Computed values

When the reaction Ta(NtBu)(NMe2)3 → C10H26N4Ta* + H* (by C-H scission; Ta(NtBu)(NMe2)3 = (tert-butylimido)tris(dimethylamido)tantalum) at a full inhibitor layer of aniline (bound by aniline → C6H6N* + ½ H2; 2.7 per nm²) on bare W(110) surface (simulation cell cross-section 1.48 nm²) is calculated with r2SCAN+rVV10 (remark: an unconfirmed saddle; the inhibitors move aside, over an unknown barrier), the reacting C-H distance at the transition state is 1.87 Å, the reacting H-W distance at the transition state is 1.89 Å and the reacting C-W distance at the transition state is 3.13 Å.
We ran transition-state theory on ωB97M-V//r2SCAN+rVV10 on the reaction Ru(tmm)(CO)3 → Ru(tmm)(CO)2* + CO (Ru(tmm)(CO)3 = tricarbonyl(trimethylenemethane)ruthenium) at a full inhibitor layer of (dimethylamino)dimethyl(octyl)silane (bound by SiMe2(nOct)(NMe2) + H* → SiC10H23* + C2H7N; 2.8 per nm²), less one molecule per cell, on a-SiO2 with a surface OH coverage of 4.1 per nm² (1.45 nm² supercell, gas pressure 10 Pa) (remark: not checked against measurements; an unconfirmed saddle; one patch of a glass that a learned potential made; the reference layer relaxed to a lower form; the separated products may be too high; the slab has a lower form; with estimated vibrations) and found that its log10 of the net rate per site in s⁻¹, ignoring competing reactions (150 °C) is -13.8, its log10 of the net rate per site in s⁻¹, ignoring competing reactions (250 °C) is -11.5 and its log10 of the net rate per site in s⁻¹, ignoring competing reactions (350 °C) is -9.9.
We ran r2SCAN+rVV10 on the reaction MoF6 → MoF5* + F* on TiN(111) surface with 1 ML of NH at the lattice positions of the next N layer (simulation cell cross-section 0.93 nm²) (remark: not checked against measurements) and found that its reaction energy (from the separated reactants to the adsorbed products, with the surface annealed) is -1.87 eV.
When bis(ethylcyclopentadienyl)ruthenium adsorbed on a full inhibitor layer of (dimethylamino)trimethylsilane (bound by SiMe3(NMe2) + H* → SiC3H9* + C2H7N; 3.1 per nm²), less one molecule per cell, on hydroxylated monoclinic HfO2(-111) surface with 2.3 terminal and 2.3 bridging OH groups per nm² (simulation cell cross-section 1.31 nm²) is calculated with optB88-vdW//r2SCAN+rVV10 (remark: not checked against measurements; the reference layer relaxed to a lower form), the molecular adsorption energy (negative if bound) is -0.83 eV.
We ran r2SCAN+rVV10 on the reaction Ta(NtBu)(NMe2)3 → C10H26N4Ta* + H* (by C-H scission; Ta(NtBu)(NMe2)3 = (tert-butylimido)tris(dimethylamido)tantalum) at a full inhibitor layer of butanethiol (bound by BuSH → C4H9S* + ½ H2; 5.7 per nm²), less one molecule per cell, on bare Ru(0001) surface (simulation cell cross-section 1.57 nm²) (remark: not checked against measurements) and found that its reaction energy (from the separated reactants to the adsorbed products) is 1.05 eV.
When tricarbonyl(trimethylenemethane)ruthenium adsorbed on a full inhibitor layer of 1,2,4-triazole (bound by triazole → C2H2N3* + ½ H2; 5.4 per nm²), less one molecule per cell, on bare Cu(111) (1.48 nm² cell, gas at 10 Pa) is calculated with transition-state theory on optB88-vdW//r2SCAN+rVV10 (remark: not checked against measurements; the inhibitors move aside, over an unknown barrier; with estimated vibrations), the log10 of the equilibrium fractional coverage by the intact molecule, ignoring reactions (250 °C) is -7.6.